DFT results

[r2SCAN+rVV10] 2H-MoS2 in P63/mmc, interstitial W (remark: this charge state isn't settled): distance from the W atom to its nearest neighbour, S (charge +2) = 2.42 Å, distance from the W atom to its nearest neighbour, S (charge +1) = 2.41 Å, distance from the W atom to its nearest neighbour, S (charge 0) = 2.23 Å, distance from the W atom to its nearest neighbour, S (charge -1) = 2.22 Å
[DD-RSH-CAM] hawleyite (cadmium(II) sulfide), W_Cd center: distance from the W atom to its nearest neighbour, S (charge +4) = 2.18 Å, displacement of the W atom from the lattice site (charge +4) = 0.05 Å, distance from the W atom to its nearest neighbour, S (charge +3) = 2.24 Å, displacement of the W atom from the lattice site (charge +3) = 0.03 Å, distance from the W atom to its nearest neighbour, S (charge +2) = 2.32 Å, displacement of the W atom from the lattice site (charge +2) = 0.02 Å